Within PBEsol, diffusion of the interstitial H along the Σ3 (111)[1-10] symmetric tilt grain boundary in CsCl-type IrAl (remark: not checked against measurements) is found to have an E_segr vs the same defect in bulk IrAl (<0 = bound) of -1.52 eV.